First-principles data

| Formula | Space group | Case | Functional | Cell volume per atom [Å³/atom] |
|---|---|---|---|---|
| RhC6N6H3 | P-31m | -2.4% biaxial strain in the (0001) plane | PBEsol | 13.4 |
| Ba4O3 | #166 | - | MACE-MPA-0 (machine-learned potential) | 27.6 |